Sn3Ge2Si [Imm2] by PET-MAD-S 1.6 (machine-learned potential) → softest optical mode frequency at q = 0 (negative if unstable) 60.49 1/cm, direction-averaged lattice contribution to the thermal conductivity at 300 K 18.24 W m-1 K-1, average κL at 300 K (isotopically pure) 19.79 W m-1 K-1
orthorhombic sodium potassium thallium bromide (NaKTl2Br4) [Cmmm] by AM05 → one-third of the trace of the high-frequency dielectric tensor 3.941, isotropically averaged refractive index n(λ → ∞) 1.985